Simulation summary

## bare RuO2(110), ordered monolayer of the carboxylic acid C13H26O2 (R-COOH → RCOO* + H*, R = dodecyl, H* on a surface anion), 5.1 molecules per nm², 2 per cell
BEEF-vdW on rev-vdW-DF2 geometries results
remark: not checked against measurements; r2SCAN+rVV10's magnetism here may be an artefact
surface work function prior to functionalisation: 5.78 eV

## bare WC(0001), ending in W, ordered monolayer of the carboxylic acid C9H18O2 (R-COOH → RCOO* + ½ H2, R = octyl), 4.55 molecules per nm², 1 per cell
rev-vdW-DF2 results
remark: not checked against measurements
surface work function prior to functionalisation: 5.12 eV

## bare Pt(111) substrate, ordered monolayer of the alcohol C10H5F17O (R-OH → RO* + ½ H2, R = 1H,1H,2H,2H-perfluorodecyl), 2.5 molecules per nm², 1 per cell
optB88-vdW on rev-vdW-DF2 geometries results
remark: not checked against measurements; noisy by about 0.05 eV
surface work function prior to functionalisation: 6.00 eV

## bare Cu(100), ordered monolayer of the phosphonic acid C12H24F3O3P (R-PO(OH)2 → RPO3H* + ½ H2, R = 12,12,12-trifluorododecyl), 3.94 molecules per nm², 1 per cell
optB88-vdW on rev-vdW-DF2 geometries results
remark: not checked against measurements; noisy by about 0.05 eV
surface work function prior to functionalisation: 4.84 eV

## clean θ-TaN(0001) slab terminated in Ta, ordered monolayer of the thiol C10H5F17S (R-SH → RS* + ½ H2, R = 1H,1H,2H,2H-perfluorodecyl), 2.69 molecules per nm², 1 per cell
BEEF-vdW on rev-vdW-DF2 geometries results
remark: not checked against measurements
surface work function prior to functionalisation: 5.25 eV

## bare Ir(111), ordered monolayer of the carboxylic acid C7HF5O2 (R-COOH → RCOO* + ½ H2, R = pentafluorophenyl), 3.14 molecules per nm², 2 per cell
BEEF-vdW on rev-vdW-DF2 geometries results
remark: not checked against measurements
surface work function prior to functionalisation: 5.72 eV

## bare CoSi2(111), ending in a Si-Co-Si trilayer, ordered monolayer of the amine C18H39N (R-NH2 → RNH2*, R = octadecyl), 5.47 molecules per nm², 2 per cell
rev-vdW-DF2 results
remark: not checked against measurements
surface work function prior to functionalisation: 5.30 eV

## bare Ta(110) substrate, ordered monolayer of the carboxylic acid C12H24O2 (R-COOH → RCOO* + ½ H2, R = undecyl), 5.21 molecules per nm², 2 per cell
r2SCAN+rVV10 on rev-vdW-DF2 geometries results
remark: not checked against measurements
surface work function prior to functionalisation: 5.00 eV

## bare W(110) substrate, ordered monolayer of the carboxylic acid C12H25NO2 (R-COOH → RCOO* + ½ H2, R = 11-aminoundecyl), 4.04 molecules per nm², 2 per cell
rev-vdW-DF2 results
remark: not checked against measurements
surface work function prior to functionalisation: 5.12 eV

## bare Al(111) substrate, ordered monolayer of the amine C18H39N (R-NH2 → RNH2*, R = octadecyl), 4.15 molecules per nm², 2 per cell
r2SCAN+rVV10 on rev-vdW-DF2 geometries results
remark: not checked against measurements
surface work function prior to functionalisation: 4.15 eV

## bare Ti(0001) substrate, ordered monolayer of the thiol C4H10S (R-SH → RS* + ½ H2, R = butyl), 4.49 molecules per nm², 1 per cell
optB88-vdW on rev-vdW-DF2 geometries results
remark: not checked against measurements; r2SCAN+rVV10's magnetism here may be an artefact; noisy by about 0.05 eV
surface work function prior to functionalisation: 4.58 eV

## bare Mo(110), ordered monolayer of the carboxylic acid C12H22O2 (R-COOH → RCOO* + ½ H2, R = undec-10-enyl), 4.77 molecules per nm², 1 per cell
rev-vdW-DF2 results
remark: not checked against measurements
surface work function prior to functionalisation: 4.83 eV